Relaxed structures from a DFT study of P substituting for Al at the coincidence interface of Al-terminated θ-CuAl2(001) with Ta-terminated WC-type TaN(0001)

They can include metastable forms and reference structures, such as a clean host or a free molecule. Learned potentials proposed many of the starting structures, and made any amorphous part.

A periodic cell (Al61Cu31N45PTa60), relaxed in r2SCAN with the first 48 atoms held:
198
Lattice="6.0007 6.0007 0 -12.0015 6.0007 0 -0.9272 -0.064 23.9931" pbc="T T T"
Cu -1.676 2.666 0.045
Cu 0.016 4.354 0.049
Al -8.408 5.082 0.227
Al -3.831 6.52 0.214
Al -1 6.489 0.239
Al 1.745 6.916 0.224
Al -7.107 9.763 0.186
Al -3.812 3.678 0.258
Al -6.543 7.135 0.324
Al -4.467 9.224 0.326
Al 0.644 2.031 0.43
Al 2.367 4.183 0.426
Al 4.484 6.301 0.42
Al -0.233 8.9 1.346
N -9.531 5.256 20.32
N -7.523 7.259 20.347
N -5.535 9.249 20.348
N -1.137 2.862 20.418
N -3.934 3.651 20.368
N -6.737 4.447 20.389
N 0.883 4.844 20.41
N -1.928 5.659 20.368
N -12.331 6.046 20.366
N -4.745 6.469 20.356
N 2.879 6.842 20.411
N 0.071 7.654 20.395
N -10.321 8.055 20.365
N -2.721 8.462 20.39
N -8.333 10.058 20.376
Ta -4.314 2.047 21.843
Ta -5.137 4.861 21.806
Ta -7.973 5.676 21.791
Ta -0.339 6.023 21.839
Ta -10.721 6.429 21.774
Ta -3.154 6.846 21.805
Ta -8.712 8.436 21.81
Ta -3.969 9.682 21.793
Ta -6.727 10.421 21.815
Ta -1.525 1.22 21.89
Ta 0.488 3.234 21.888
Ta -2.366 4.076 21.852
Ta 2.478 5.23 21.939
Ta -5.948 7.657 21.87
Ta -1.124 8.832 21.93
Cu -6.841 4.748 23.86
Cu -3.059 8.53 23.858
Cu -11.805 5.641 23.961
Cu -9.945 7.494 23.956
Cu -5.805 10.927 1.948
Cu -2.881 2.042 1.953
Cu 0.573 5.541 2.013
Cu -8.26 8.481 1.959
Cu -5.391 5.385 2.058
Cu -2.632 8.154 2.105
Al -1.395 4.034 2.444
Al -9.715 6.385 2.529
Al -0.6 1.24 3.007
Al 1.426 3.271 3.045
Al -4.613 3.252 3.338
Al -7.744 4.445 3.265
Al 4.277 4.41 3.294
Al -3.323 6.107 3.314
Al -6.484 7.329 3.289
Al -4.539 9.277 3.311
Al 2.444 6.227 3.387
Al -0.555 7.32 3.432
Cu -2.516 2.353 4.297
Cu -8.631 8.172 4.295
Cu -5.534 11.354 4.303
Cu 0.365 5.232 4.411
Cu -5.581 5.316 4.428
Cu -2.581 8.298 4.512
Al -3.474 4.38 5.443
Al -6.619 9.312 5.427
Al 4.38 6.311 5.53
Al -10.658 7.343 5.518
Al -6.546 3.271 5.595
Al -0.516 3.271 5.627
Al 2.448 4.305 5.562
Al -7.678 6.142 5.635
Al 1.344 7.327 5.607
Al -4.655 7.425 5.593
Al -1.628 6.264 5.748
Al -3.61 10.29 5.777
Cu -2.622 2.393 6.679
Cu -8.6 8.237 6.704
Cu -5.431 5.301 6.793
Cu -5.64 11.388 6.76
Cu 0.445 5.318 6.88
Cu -2.532 8.328 6.988
Cu -5.426 9.033 7.518
Al -0.559 1.43 7.922
Al -7.708 10.317 7.865
Al -5.02 2.766 7.968
Al 1.505 3.337 7.999
Al -7.438 4.355 8.004
Al -3.018 4.702 8.023
Al 2.479 6.285 7.975
Al -9.643 6.297 8.068
Al -6.777 7.051 8.154
Al -1.024 6.75 8.388
Al -4.053 7.195 8.48
Cu -0.726 4.045 8.682
Cu -3.613 9.779 8.903
Cu -2.657 2.376 8.995
Cu -5.275 5.024 9.131
Cu -8.632 8.319 9.139
Cu -5.738 11.194 9.158
Al -5.425 9.173 10.734
Al 1.643 2.071 10.818
Al -1.183 2.88 10.845
Al -3.926 3.617 10.803
Al 3.685 4.115 10.768
Al 0.806 4.813 10.764
Al -9.529 5.26 10.838
Al -1.882 5.617 10.798
Al 2.752 6.881 10.792
Al 0.014 7.637 10.819
Al -2.701 8.381 10.834
Al -6.835 4.416 10.853
Al -4.721 6.474 10.942
Al -7.469 7.187 10.872
P -12.264 6.054 11.177
Ta -1.527 1.234 13.096
Ta -4.341 2.05 13.107
Ta 0.484 3.237 13.106
Ta -2.333 4.048 13.11
Ta -5.124 4.838 13.146
Ta 2.477 5.237 13.086
Ta -7.918 5.643 13.103
Ta -0.317 6.032 13.125
Ta -10.696 6.437 13.126
Ta -3.108 6.832 13.131
Ta -5.921 7.657 13.107
Ta -8.716 8.448 13.124
Ta -1.12 8.834 13.118
Ta -3.909 9.631 13.143
Ta -6.707 10.431 13.109
N -1.134 2.849 14.575
N -3.934 3.647 14.59
N -6.734 4.448 14.589
N 0.876 4.846 14.575
N -9.524 5.25 14.588
N -1.924 5.65 14.592
N -12.329 6.052 14.57
N -4.729 6.453 14.591
N 2.866 6.849 14.571
N -7.525 7.254 14.581
N 0.067 7.648 14.59
N -10.329 8.059 14.584
N -2.723 8.447 14.592
N -5.526 9.254 14.588
N -8.334 10.059 14.574
Ta -1.529 1.249 16.023
Ta -4.326 2.044 16.029
Ta 0.473 3.248 16.026
Ta -2.325 4.044 16.029
Ta -5.125 4.845 16.03
Ta 2.474 5.249 16.023
Ta -7.924 5.649 16.021
Ta -0.324 6.045 16.032
Ta -10.728 6.451 16.022
Ta -3.123 6.845 16.031
Ta -5.925 7.648 16.023
Ta -8.726 8.451 16.02
Ta -1.123 8.845 16.033
Ta -3.924 9.647 16.023
Ta -6.728 10.452 16.019
N -1.13 2.85 17.488
N -3.928 3.646 17.485
N -6.729 4.447 17.481
N 0.873 4.849 17.49
N -9.53 5.252 17.466
N -1.926 5.649 17.485
N -12.336 6.056 17.471
N -4.73 6.452 17.478
N 2.872 6.85 17.488
N -7.529 7.254 17.47
N 0.073 7.649 17.49
N -10.333 8.058 17.474
N -2.724 8.45 17.482
N -5.531 9.253 17.47
N -8.334 10.058 17.476
Ta -4.327 2.045 18.946
Ta -2.326 4.048 18.942
Ta -5.128 4.847 18.931
Ta -7.925 5.648 18.916
Ta -0.323 6.049 18.946
Ta -10.731 6.453 18.912
Ta -3.125 6.85 18.931
Ta -5.927 7.651 18.924
Ta -8.728 8.453 18.923
Ta -3.925 9.649 18.917
Ta -6.73 10.452 18.923
Ta -1.529 1.251 18.952
Ta 0.471 3.251 18.952
Ta 2.473 5.25 18.954
Ta -1.125 8.848 18.953

A periodic cell (Al61Cu31N45PTa60), relaxed in r2SCAN with the first 48 atoms held:
198
Lattice="6.0007 6.0007 0 -12.0015 6.0007 0 -0.9272 -0.064 23.9931" pbc="T T T"
Cu -1.676 2.666 0.045
Cu 0.016 4.354 0.049
Al -8.408 5.082 0.227
Al -3.831 6.52 0.214
Al -1 6.489 0.239
Al 1.745 6.916 0.224
Al -7.107 9.763 0.186
Al -3.812 3.678 0.258
Al -6.543 7.135 0.324
Al -4.467 9.224 0.326
Al 0.644 2.031 0.43
Al 2.367 4.183 0.426
Al 4.484 6.301 0.42
Al -0.233 8.9 1.346
N -9.531 5.256 20.32
N -7.523 7.259 20.347
N -5.535 9.249 20.348
N -1.137 2.862 20.418
N -3.934 3.651 20.368
N -6.737 4.447 20.389
N 0.883 4.844 20.41
N -1.928 5.659 20.368
N -12.331 6.046 20.366
N -4.745 6.469 20.356
N 2.879 6.842 20.411
N 0.071 7.654 20.395
N -10.321 8.055 20.365
N -2.721 8.462 20.39
N -8.333 10.058 20.376
Ta -4.314 2.047 21.843
Ta -5.137 4.861 21.806
Ta -7.973 5.676 21.791
Ta -0.339 6.023 21.839
Ta -10.721 6.429 21.774
Ta -3.154 6.846 21.805
Ta -8.712 8.436 21.81
Ta -3.969 9.682 21.793
Ta -6.727 10.421 21.815
Ta -1.525 1.22 21.89
Ta 0.488 3.234 21.888
Ta -2.366 4.076 21.852
Ta 2.478 5.23 21.939
Ta -5.948 7.657 21.87
Ta -1.124 8.832 21.93
Cu -6.841 4.748 23.86
Cu -3.059 8.53 23.858
Cu -11.805 5.641 23.961
Cu -9.945 7.494 23.956
Cu -8.214 8.457 1.941
Cu -5.78 10.893 1.933
Cu -2.851 2.021 1.957
Cu 0.607 5.51 2.007
Cu -5.342 5.342 2.055
Cu -2.588 8.091 2.099
Al -1.337 3.986 2.461
Al -9.682 6.361 2.52
Al -0.57 1.208 2.993
Al 1.466 3.236 3.045
Al -4.582 3.205 3.336
Al -7.72 4.417 3.257
Al -3.283 6.06 3.32
Al -6.428 7.294 3.267
Al -4.487 9.233 3.282
Al -7.694 10.384 3.281
Al 2.475 6.193 3.377
Al -0.51 7.273 3.415
Cu -2.482 2.301 4.307
Cu -8.568 8.135 4.258
Cu -5.491 11.309 4.261
Cu 0.405 5.193 4.406
Cu -5.552 5.273 4.424
Cu -2.52 8.243 4.508
Al -3.437 4.324 5.439
Al -10.592 7.303 5.439
Al -6.553 9.245 5.389
Al 2.482 4.248 5.545
Al 4.416 6.261 5.529
Al -6.486 3.223 5.579
Al -0.458 3.197 5.595
Al -7.623 6.108 5.624
Al 1.399 7.268 5.618
Al -4.591 7.367 5.571
Al -1.574 6.198 5.735
Al -3.545 10.221 5.742
Cu -2.542 2.333 6.695
Cu -8.553 8.194 6.656
Cu -5.579 11.354 6.663
Cu -5.367 5.265 6.794
Cu 0.488 5.22 6.891
Cu -2.437 8.26 6.995
Cu -5.27 8.983 7.429
Al 1.466 3.142 7.897
Al 2.509 6.177 7.944
Al -7.622 10.213 7.864
Al -5.11 2.664 7.982
Al -7.389 4.345 7.971
Al -3.082 4.616 8.042
Al -9.519 6.198 7.954
Al -6.717 7.074 8.143
Al -0.645 1.145 8.15
Cu -0.862 3.669 8.301
Al -1.021 6.556 8.409
Al -3.982 7.148 8.489
Cu -3.495 9.692 8.926
Cu -2.813 2.29 8.997
Cu -5.538 11.026 8.996
Cu -8.644 8.278 9.097
Cu -5.283 5.005 9.152
Al -1.176 2.882 10.77
Al -3.946 3.599 10.811
Al -6.903 4.399 10.826
Al -9.607 5.296 10.834
Al -1.971 5.666 10.824
Al 2.809 6.837 10.835
Al -0.024 7.652 10.792
Al -10.342 8.045 10.792
Al -5.474 9.266 10.795
Al -8.263 10.022 10.775
Al -0.373 0.136 10.902
Al -4.755 6.502 10.94
Al -7.483 7.18 10.861
Al -2.748 8.384 10.876
P 0.857 4.894 11.124
Ta -1.536 1.259 13.117
Ta -4.349 2.044 13.109
Ta 0.476 3.241 13.1
Ta -2.33 4.047 13.101
Ta -5.137 4.836 13.136
Ta 2.489 5.246 13.115
Ta -7.932 5.644 13.1
Ta -0.329 6.039 13.139
Ta -10.723 6.453 13.116
Ta -3.127 6.838 13.143
Ta -5.935 7.659 13.111
Ta -8.724 8.451 13.139
Ta -1.137 8.835 13.12
Ta -3.928 9.646 13.145
Ta -6.725 10.45 13.118
N -1.138 2.86 14.583
N -3.941 3.652 14.579
N -6.744 4.451 14.586
N 0.871 4.852 14.577
N -9.538 5.26 14.585
N -1.936 5.652 14.595
N -12.339 6.061 14.585
N -4.743 6.455 14.591
N 2.861 6.857 14.586
N -7.535 7.255 14.582
N 0.058 7.653 14.596
N -10.339 8.066 14.586
N -2.734 8.452 14.597
N -5.54 9.263 14.589
N -8.337 10.059 14.588
Ta -1.533 1.253 16.032
Ta -4.332 2.049 16.031
Ta 0.467 3.253 16.03
Ta -2.332 4.048 16.028
Ta -5.133 4.848 16.026
Ta 2.469 5.253 16.034
Ta -7.933 5.651 16.02
Ta -0.331 6.049 16.037
Ta -10.735 6.456 16.021
Ta -3.132 6.848 16.033
Ta -5.932 7.652 16.023
Ta -8.733 8.454 16.024
Ta -1.131 8.848 16.035
Ta -3.932 9.652 16.024
Ta -6.734 10.457 16.024
N -1.134 2.854 17.491
N -3.933 3.649 17.484
N -6.734 4.449 17.48
N 0.869 4.853 17.493
N -9.534 5.255 17.466
N -1.931 5.651 17.487
N -12.34 6.059 17.477
N -4.736 6.453 17.478
N 2.867 6.853 17.494
N -7.534 7.255 17.47
N 0.068 7.652 17.491
N -10.338 8.061 17.476
N -2.729 8.453 17.483
N -5.536 9.255 17.472
N -8.338 10.06 17.48
Ta -4.33 2.047 18.947
Ta -2.329 4.049 18.942
Ta -5.131 4.848 18.93
Ta -7.928 5.649 18.915
Ta -0.326 6.05 18.948
Ta -10.733 6.455 18.913
Ta -3.128 6.852 18.931
Ta -5.93 7.652 18.924
Ta -8.73 8.454 18.924
Ta -3.927 9.65 18.917
Ta -6.732 10.453 18.925
Ta -1.531 1.253 18.955
Ta 0.469 3.252 18.954
Ta 2.471 5.252 18.958
Ta -1.128 8.85 18.953

A periodic cell (Al61Cu31N45PTa60), relaxed in r2SCAN with the first 48 atoms held:
198
Lattice="6.0007 6.0007 0 -12.0015 6.0007 0 -0.9272 -0.064 23.9931" pbc="T T T"
Cu -1.676 2.666 0.045
Cu 0.016 4.354 0.049
Al -8.408 5.082 0.227
Al -3.831 6.52 0.214
Al -1 6.489 0.239
Al 1.745 6.916 0.224
Al -7.107 9.763 0.186
Al -3.812 3.678 0.258
Al -6.543 7.135 0.324
Al -4.467 9.224 0.326
Al 0.644 2.031 0.43
Al 2.367 4.183 0.426
Al 4.484 6.301 0.42
Al -0.233 8.9 1.346
N -9.531 5.256 20.32
N -7.523 7.259 20.347
N -5.535 9.249 20.348
N -1.137 2.862 20.418
N -3.934 3.651 20.368
N -6.737 4.447 20.389
N 0.883 4.844 20.41
N -1.928 5.659 20.368
N -12.331 6.046 20.366
N -4.745 6.469 20.356
N 2.879 6.842 20.411
N 0.071 7.654 20.395
N -10.321 8.055 20.365
N -2.721 8.462 20.39
N -8.333 10.058 20.376
Ta -4.314 2.047 21.843
Ta -5.137 4.861 21.806
Ta -7.973 5.676 21.791
Ta -0.339 6.023 21.839
Ta -10.721 6.429 21.774
Ta -3.154 6.846 21.805
Ta -8.712 8.436 21.81
Ta -3.969 9.682 21.793
Ta -6.727 10.421 21.815
Ta -1.525 1.22 21.89
Ta 0.488 3.234 21.888
Ta -2.366 4.076 21.852
Ta 2.478 5.23 21.939
Ta -5.948 7.657 21.87
Ta -1.124 8.832 21.93
Cu -6.841 4.748 23.86
Cu -3.059 8.53 23.858
Cu -11.805 5.641 23.961
Cu -9.945 7.494 23.956
Cu -8.232 8.465 1.945
Cu -5.788 10.907 1.934
Cu -2.857 2.023 1.953
Cu 0.598 5.523 2.005
Cu -5.36 5.36 2.053
Cu -2.605 8.109 2.097
Al -1.367 4.015 2.447
Al -9.689 6.37 2.53
Al -0.573 1.223 2.989
Al 1.454 3.25 3.04
Al -4.586 3.22 3.326
Al -7.724 4.42 3.262
Al -3.281 6.064 3.315
Al -6.453 7.306 3.274
Al -4.506 9.245 3.286
Al -7.696 10.386 3.283
Al 2.471 6.194 3.376
Al -0.527 7.286 3.419
Cu -2.484 2.312 4.299
Cu -8.591 8.15 4.27
Cu -5.499 11.329 4.263
Cu 0.39 5.206 4.403
Cu -5.551 5.293 4.416
Cu -2.541 8.25 4.503
Al -3.457 4.322 5.436
Al -6.573 9.266 5.402
Al 4.411 6.27 5.524
Al -10.61 7.312 5.471
Al -6.504 3.239 5.565
Al -0.471 3.224 5.597
Al 2.471 4.266 5.555
Al -7.635 6.117 5.628
Al 1.381 7.277 5.595
Al -4.608 7.381 5.577
Al -3.557 10.247 5.734
Al -1.593 6.209 5.765
Cu -2.553 2.332 6.682
Cu -8.559 8.21 6.671
Cu -5.6 11.352 6.67
Cu -5.4 5.275 6.783
Cu 0.495 5.245 6.878
Cu -2.475 8.288 6.981
Cu -5.298 8.994 7.447
Al -4.926 2.822 7.838
Al 1.409 3.137 7.901
Al -7.674 10.282 7.856
Al -7.333 4.276 8.023
Al -2.923 4.758 7.954
Al -9.522 6.203 7.96
Al 2.464 6.295 8.002
Al -0.636 1.216 8.111
Al -6.729 7.062 8.149
Al -0.843 6.814 8.406
Al -4 7.176 8.496
Cu -0.676 4.18 8.8
Cu -3.489 9.701 8.923
Cu -2.7 2.442 9.002
Cu -5.555 11.031 9
Cu -5.205 5.003 9.136
Cu -8.652 8.302 9.095
Al 1.651 2.042 10.825
Al -3.933 3.615 10.812
Al -6.864 4.453 10.82
Al 0.85 4.77 10.772
Al -9.598 5.291 10.834
Al -1.873 5.613 10.775
Al 2.827 6.861 10.796
Al -5.468 9.256 10.791
Al -8.286 10.056 10.777
Al -0.371 0.136 10.915
Al -1.169 2.859 10.858
Al -4.744 6.499 10.938
Al -7.491 7.203 10.866
Al -2.73 8.369 10.856
P -0.009 7.6 11.137
Ta -1.539 1.248 13.13
Ta -4.341 2.04 13.121
Ta 0.477 3.234 13.108
Ta -2.327 4.05 13.11
Ta -5.127 4.836 13.142
Ta 2.472 5.24 13.091
Ta -7.927 5.645 13.098
Ta -0.323 6.031 13.134
Ta -10.72 6.443 13.127
Ta -3.115 6.827 13.14
Ta -5.923 7.653 13.107
Ta -8.723 8.449 13.141
Ta -1.13 8.844 13.127
Ta -3.916 9.64 13.138
Ta -6.722 10.442 13.12
N -1.137 2.853 14.591
N -3.937 3.648 14.591
N -6.737 4.451 14.588
N 0.875 4.845 14.582
N -9.532 5.255 14.585
N -1.928 5.651 14.6
N -12.338 6.055 14.587
N -4.733 6.454 14.589
N 2.86 6.847 14.586
N -7.531 7.254 14.581
N 0.064 7.649 14.592
N -10.334 8.059 14.59
N -2.73 8.447 14.596
N -5.535 9.259 14.585
N -8.338 10.059 14.583
Ta -1.532 1.25 16.035
Ta -4.33 2.046 16.035
Ta 0.469 3.25 16.033
Ta -2.329 4.045 16.034
Ta -5.128 4.846 16.029
Ta 2.47 5.249 16.03
Ta -7.929 5.649 16.02
Ta -0.327 6.045 16.039
Ta -10.732 6.453 16.023
Ta -3.127 6.846 16.033
Ta -5.928 7.65 16.022
Ta -8.73 8.452 16.024
Ta -1.128 8.847 16.037
Ta -3.928 9.65 16.022
Ta -6.732 10.453 16.023
N -1.133 2.852 17.494
N -3.931 3.648 17.487
N -6.732 4.448 17.481
N 0.871 4.851 17.495
N -9.532 5.253 17.466
N -1.929 5.65 17.488
N -12.338 6.056 17.477
N -4.732 6.452 17.478
N 2.868 6.85 17.495
N -7.531 7.254 17.47
N 0.07 7.651 17.492
N -10.336 8.059 17.478
N -2.727 8.451 17.483
N -5.533 9.253 17.471
N -8.337 10.058 17.48
Ta -4.329 2.046 18.949
Ta -2.328 4.048 18.944
Ta -5.13 4.848 18.931
Ta -7.927 5.648 18.916
Ta -0.325 6.049 18.948
Ta -10.732 6.453 18.914
Ta -3.126 6.851 18.932
Ta -5.929 7.651 18.924
Ta -8.729 8.454 18.924
Ta -3.926 9.649 18.917
Ta -6.731 10.452 18.925
Ta -1.53 1.252 18.956
Ta 0.47 3.251 18.955
Ta 2.472 5.25 18.958
Ta -1.127 8.849 18.954

A periodic cell (Al61Cu31N45PTa60), relaxed in r2SCAN with the first 48 atoms held:
198
Lattice="6.0007 6.0007 0 -12.0015 6.0007 0 -0.9272 -0.064 23.9931" pbc="T T T"
Cu -1.676 2.666 0.045
Cu 0.016 4.354 0.049
Al -8.408 5.082 0.227
Al -3.831 6.52 0.214
Al -1 6.489 0.239
Al 1.745 6.916 0.224
Al -7.107 9.763 0.186
Al -3.812 3.678 0.258
Al -6.543 7.135 0.324
Al -4.467 9.224 0.326
Al 0.644 2.031 0.43
Al 2.367 4.183 0.426
Al 4.484 6.301 0.42
Al -0.233 8.9 1.346
N -9.531 5.256 20.32
N -7.523 7.259 20.347
N -5.535 9.249 20.348
N -1.137 2.862 20.418
N -3.934 3.651 20.368
N -6.737 4.447 20.389
N 0.883 4.844 20.41
N -1.928 5.659 20.368
N -12.331 6.046 20.366
N -4.745 6.469 20.356
N 2.879 6.842 20.411
N 0.071 7.654 20.395
N -10.321 8.055 20.365
N -2.721 8.462 20.39
N -8.333 10.058 20.376
Ta -4.314 2.047 21.843
Ta -5.137 4.861 21.806
Ta -7.973 5.676 21.791
Ta -0.339 6.023 21.839
Ta -10.721 6.429 21.774
Ta -3.154 6.846 21.805
Ta -8.712 8.436 21.81
Ta -3.969 9.682 21.793
Ta -6.727 10.421 21.815
Ta -1.525 1.22 21.89
Ta 0.488 3.234 21.888
Ta -2.366 4.076 21.852
Ta 2.478 5.23 21.939
Ta -5.948 7.657 21.87
Ta -1.124 8.832 21.93
Cu -6.841 4.748 23.86
Cu -3.059 8.53 23.858
Cu -11.805 5.641 23.961
Cu -9.945 7.494 23.956
Cu -8.204 8.459 1.949
Cu -5.772 10.884 1.934
Cu -2.839 2.019 1.962
Cu 0.628 5.507 2.011
Cu -5.343 5.332 2.066
Cu -2.571 8.073 2.1
Al -1.325 3.994 2.459
Al -9.668 6.364 2.52
Al -0.553 1.2 2.987
Al 1.486 3.242 3.062
Al -4.56 3.207 3.341
Al -7.695 4.422 3.275
Al -3.269 6.053 3.325
Al -6.404 7.298 3.276
Al -4.46 9.239 3.283
Al -7.661 10.376 3.307
Al 2.503 6.193 3.39
Al -0.488 7.272 3.422
Cu -2.443 2.308 4.313
Cu -8.534 8.153 4.274
Cu -5.454 11.318 4.259
Cu 0.437 5.21 4.419
Cu -5.523 5.271 4.443
Cu -2.494 8.247 4.509
Al -3.403 4.331 5.447
Al -10.568 7.327 5.439
Al -6.502 9.263 5.443
Al 4.479 6.284 5.542
Al -6.456 3.216 5.607
Al -0.427 3.236 5.625
Al 2.534 4.292 5.566
Al -7.585 6.126 5.644
Al 1.442 7.269 5.639
Al -4.556 7.361 5.582
Al -1.543 6.206 5.743
Al -3.509 10.248 5.71
Cu -2.502 2.355 6.703
Cu -8.509 8.233 6.662
Cu -5.525 11.359 6.665
Cu -5.333 5.268 6.815
Cu 0.543 5.245 6.917
Cu -2.449 8.285 6.998
Cu -5.116 9.002 7.478
Al 1.505 3.134 7.875
Al -9.461 6.227 7.913
Al -7.499 10.213 7.931
Al -5.028 2.667 8.011
Al -7.385 4.335 7.971
Al -2.994 4.587 8.048
Al 2.614 6.171 7.963
Al -0.553 1.172 8.126
Al -6.681 7.093 8.143
Al -0.989 6.615 8.39
Al -3.957 7.04 8.414
Cu -0.702 3.843 8.591
Cu -2.693 2.302 9.005
Cu -5.34 11.019 8.993
Cu -8.61 8.283 9.106
Cu -5.265 4.971 9.164
Cu -3.354 9.469 9.181
Al 1.645 2.07 10.825
Al -1.178 2.835 10.845
Al -3.947 3.59 10.802
Al 3.658 4.046 10.81
Al -6.957 4.416 10.794
Al 0.793 4.798 10.773
Al -9.618 5.396 10.818
Al -1.895 5.586 10.769
Al 2.784 6.835 10.824
Al 0.016 7.589 10.794
Al -5.562 9.312 10.786
Al -0.366 0.09 10.882
Al -4.781 6.547 10.9
Al -7.49 7.216 10.886
P -2.733 8.425 11.16
Ta -1.55 1.246 13.122
Ta -4.358 2.044 13.105
Ta 0.464 3.24 13.106
Ta -2.346 4.054 13.098
Ta -5.141 4.842 13.114
Ta 2.459 5.24 13.1
Ta -7.936 5.65 13.102
Ta -0.335 6.032 13.13
Ta -10.737 6.45 13.123
Ta -3.13 6.832 13.123
Ta -5.936 7.664 13.113
Ta -8.736 8.452 13.149
Ta -1.125 8.841 13.119
Ta -3.928 9.651 13.132
Ta -6.735 10.451 13.115
N -1.149 2.857 14.583
N -3.948 3.653 14.578
N -6.745 4.454 14.581
N 0.862 4.848 14.58
N -9.541 5.263 14.584
N -1.938 5.655 14.59
N -12.348 6.059 14.586
N -4.743 6.456 14.58
N 2.849 6.853 14.583
N -7.539 7.257 14.58
N 0.055 7.648 14.591
N -10.347 8.065 14.591
N -2.737 8.453 14.58
N -5.546 9.264 14.586
N -8.351 10.063 14.587
Ta -1.541 1.253 16.031
Ta -4.338 2.049 16.029
Ta 0.46 3.252 16.03
Ta -2.338 4.048 16.027
Ta -5.135 4.848 16.021
Ta 2.462 5.253 16.031
Ta -7.935 5.652 16.018
Ta -0.335 6.048 16.033
Ta -10.74 6.455 16.023
Ta -3.135 6.849 16.027
Ta -5.935 7.652 16.02
Ta -8.738 8.455 16.025
Ta -1.134 8.849 16.03
Ta -3.936 9.654 16.02
Ta -6.739 10.457 16.024
N -1.139 2.854 17.491
N -3.937 3.65 17.483
N -6.736 4.449 17.477
N 0.864 4.853 17.494
N -9.537 5.255 17.465
N -1.935 5.652 17.484
N -12.344 6.059 17.477
N -4.737 6.454 17.474
N 2.863 6.853 17.493
N -7.535 7.255 17.469
N 0.064 7.653 17.489
N -10.342 8.061 17.477
N -2.732 8.453 17.477
N -5.537 9.255 17.47
N -8.342 10.06 17.48
Ta -4.332 2.047 18.946
Ta -2.331 4.05 18.941
Ta -5.132 4.849 18.929
Ta -7.929 5.649 18.914
Ta -0.328 6.051 18.947
Ta -10.735 6.454 18.913
Ta -3.129 6.852 18.929
Ta -5.931 7.652 18.923
Ta -8.732 8.454 18.924
Ta -3.928 9.65 18.915
Ta -6.734 10.453 18.925
Ta -1.533 1.253 18.954
Ta 0.467 3.252 18.954
Ta 2.469 5.252 18.957
Ta -1.129 8.85 18.952
